DFT results

HSE06 on r2SCAN geometries gives Sn on Si's site at the C core of the basal 90° Shockley partial in SiC (space group P63mc) (4H polytype, Burgers vector 1/3⟨1-100⟩, line along ⟨11-20⟩, glide plane (0001), core structure: glide set, with the single-period reconstruction, one defect per 12.3 Å of line) (remark: not checked against measurements) a most stable charge state at the dislocation core with the Fermi level at mid-gap of 0.00 e, a ground-state charge of the defect in bulk material away from the dislocation, E_F at the middle of the band gap of 0.00 e and a 0/-2 charge-state transition energy at the dislocation core, referenced to the bulk valence band edge of 2.31 eV.
HSE06 on r2SCAN geometries gives O on As's site at the Al core of the 30° Shockley partial in AlAs (space group F-43m) (Burgers vector 1/6⟨112⟩, line along ⟨110⟩, glide plane (111), core structure: glide set, with its core atoms paired along the line, one defect per 16.1 Å of line) (remark: not checked against measurements) a most stable charge state at the dislocation core with the Fermi level at mid-gap of 1 e, a ground-state charge of the defect in bulk material away from the dislocation, E_F at the middle of the band gap of 1 e, a (+1/0) transition level above the bulk valence band maximum for the defect in bulk material of 1.41 eV and a (0/-1) transition level above the bulk valence band maximum for the defect in bulk material of 1.45 eV.